Computed values

Formula, System, Theory, Remark, Binding energy Eb of the germanium 3d5/2 level with respect to the vacuum level of the surface without adsorbates (calibrated to one measured line) [eV], Ge 3d5/2 binding energy shift relative to the substrate peak [eV], Initial-state contribution to the Ge 3d5/2 core-level shift relative to the substrate peak [eV], Final-state (screening) contribution to the Ge 3d5/2 binding energy shift from the substrate line [eV]
pristine p(2×2)-reconstructed Ge(100) with buckled dimers, "surface Ge atom (bonded to 3 Ge, and to Si of the adsorbate; 0.4 Å below the adsorbate-free surface's top heavy atom) beside the adsorbed product of the step SiH2(NEt2)2 → SiH2(NEt2)* + NEt2*, areal coverage of 0.78 per square nanometer", r2SCAN ΔSCF on r2SCAN+rVV10 geometries, "its lab check passed, but had no case like this; a 3p hole stands in for the 3d one; the product may have lower forms", 33.52, -0.28, -0.36, 0.08